Formula  System  Functional  Remark  Defect level (+1/0) above E_V of 4H-SiC [eV]
Si vacancy with added 4 H near the interface of SiO2 on the polar faces of 4H-SiC  0.7 Å into the 4H-SiC from interface 1, the Si face, (0001), of 4H-SiC against SiO2  r2SCAN meta-GGA  one site in one model; one charge is only metastable; its depth differs with its charge; the same calculation in HSE06 missed its lab check  -3.69